Simulation summary

r²SCAN+rVV10 run on initially bare (110)-oriented rutile SnO2 after a surface uptake of 0.8 × 10¹⁴ HCl/cm², 1.29 nm² cell (remark: from a provisional projection; sensitive to the slab's thickness) finished: mean ICOHP per H-O bond, added H with 1 O neighbors = -9.07 eV, average H–O ICOBI of added H atoms coordinated to 1 O = 0.75